Simulation summary

Ag4 Cd2 In1 Pd1 in R-3m, at p = 1.5 GPa; GGA-PBE; unit cell dimension a: 4.698 Å; c: 23.33 Å; density: 9.805 g/cc; nearest-neighbor distance averaged over all atoms: 2.838 Å; distance from silver to the closest atom in its first coordination shell: 2.795 Å; maximum first-shell bond length around silver: 3.385 Å
Al5 Nb3 in Pmmm, (001) biaxial strain, ε = -1.5%; GGA-PBEsol; unit cell dimension a: 3.779 Å; unit-cell parameter b: 3.962 Å; c: 8.421 Å; density: 5.449 g/cc; nearest-neighbor distance averaged over all atoms: 2.723 Å; distance from aluminum to the closest atom in its first coordination shell: 2.691 Å
Cd1 Cu1 Ga1 in Pmmm; GGA-PBEsol; unit cell dimension a: 2.773 Å; unit-cell parameter b: 4.121 Å; c: 4.604 Å; density: 7.753 g/cc; nearest-neighbor distance averaged over all atoms: 2.552 Å; distance from copper to the closest atom in its first coordination shell: 2.484 Å
ordered WS1.5Se0.5 in Pmm2, [001] axis strained uniaxially by +1%; PBE+D3(BJ); unit cell dimension a: 3.179 Å; unit-cell parameter b: 12.32 Å; c: 5.567 Å; density: 8.268 g/cc; nearest-neighbor distance averaged over all atoms: 2.430 Å; distance from selenium to the closest atom in its first coordination shell: 2.523 Å
B1 Co2 Cr4 in Fd-3m; GGA-PBE; unit cell dimension a: 10.64 Å
ordered SbAsSe1.5Te1.5 in Pm, [100] axis strained uniaxially by +1.2%; PBE+D3(BJ); unit cell dimension a: 11.55 Å; unit-cell parameter b: 3.979 Å; c: 12.01 Å; density: 6.096 g/cc; nearest-neighbor distance averaged over all atoms: 2.676 Å; distance from tellurium to the closest atom in its first coordination shell: 2.630 Å
Cr1 La3 O8 Sn1 in Cmcm; PBE+U; unit cell dimension a: 5.855 Å; unit-cell parameter b: 18.00 Å; c: 7.928 Å
Ca1 Cu2 S4 Zr1 in Pc, (100) biaxial strain, ε = +3.6%; GGA-PBEsol; unit cell dimension a: 6.055 Å; unit-cell parameter b: 7.019 Å; c: 6.742 Å; density: 4.506 g/cc; nearest-neighbor distance averaged over all atoms: 2.354 Å; distance from zirconium to the closest atom in its first coordination shell: 2.537 Å
In1 N3 Sc2 in I4/mmm, (001) biaxial strain, ε = -0.5%; GGA-PBE; unit cell dimension a: 3.220 Å; c: 13.89 Å; density: 5.692 g/cc; nearest-neighbor distance averaged over all atoms: 2.238 Å; distance from indium to the closest atom in its first coordination shell: 2.277 Å; maximum first-shell bond length around indium: 2.387 Å
Br6 Ni1 Sn1 in R3; rev-vdW-DF2; unit cell dimension a: 6.513 Å; c: 18.47 Å; density: 4.823 g/cc; nearest-neighbor distance averaged over all atoms: 2.555 Å
As3 In7 N1 P3 in Imm2, (001) biaxial strain, ε = +0.75%; GGA-PBEsol; unit cell dimension a: 4.175 Å; unit-cell parameter b: 4.178 Å; c: 40.07 Å; density: 5.395 g/cc; nearest-neighbor distance averaged over all atoms: 2.511 Å; distance from arsenic to the closest atom in its first coordination shell: 2.602 Å
Si2P2O in Cmc21, +1% biaxial strain in the (001) plane; GGA-PBE; unit cell dimension a: 10.21 Å; unit-cell parameter b: 6.431 Å; c: 5.902 Å; density: 2.300 g/cc; nearest-neighbor distance averaged over all atoms: 1.909 Å; distance from oxygen to the closest atom in its first coordination shell: 1.686 Å
ordered Ba0.5Sr0.5Hf0.5Ti0.5O3 in Cm, [001] axis strained uniaxially by -1%; r²SCAN; unit cell dimension a: 9.887 Å; unit-cell parameter b: 5.735 Å; c: 5.662 Å; density: 6.906 g/cc; nearest-neighbor distance averaged over all atoms: 2.147 Å; distance from barium to the closest atom in its first coordination shell: 2.813 Å
ordered MgS0.5Se0.5 in P-4m2, (001) biaxial strain, ε = -2%; GGA-PBEsol; unit cell dimension a: 4.017 Å; c: 5.946 Å; density: 2.763 g/cc; nearest-neighbor distance averaged over all atoms: 2.478 Å; distance from selenium to the closest atom in its first coordination shell: 2.543 Å; maximum first-shell bond length around selenium: 2.543 Å
ordered Sn0.375Si0.125Ge0.5 in P3m1, (0001) biaxial strain, ε = +0.5%; GGA-PBE; unit cell dimension a: 4.298 Å; c: 14.05 Å; density: 4.984 g/cc; nearest-neighbor distance averaged over all atoms: 2.592 Å; distance from tin to the closest atom in its first coordination shell: 2.618 Å; maximum first-shell bond length around tin: 2.713 Å
Cu1 Sb1 Te2 in R3m; GGA-PBE; unit cell dimension a: 4.419 Å; c: 23.13 Å; density: 5.611 g/cc; nearest-neighbor distance averaged over all atoms: 2.709 Å